First-principles data

- a-SiO2 (1.4 free OH nm⁻²), etch step (*O)SiF3 + HF(g) + NH3(g) → *OH + NH3(g) + SiF4(g) (HF breaking the last Si-O back bond, with NH3 as the proton's relay; once the site has reacted with 2 HF), Si site with initial Si-F bond lengths of 1.56, 1.57 and 1.58 Å and Si-O of 1.59 Å, cleavage of the 1.59 Å bond, 1.45 nm² surface cell: RPBE//r2SCAN+rVV10 (remark: r2SCAN+rVV10 missed its lab check on barriers; a barrierless path may exist; a higher saddle may lie on the way; one patch of a glass that a learned potential made; one site of one small amorphous model; the product is barely a minimum; the saddle covers only a later part of the step; the saddle covers only part of the step; the surface is metastable, as it has a lower form) reverse barrier from the adsorbed products 0.05 eV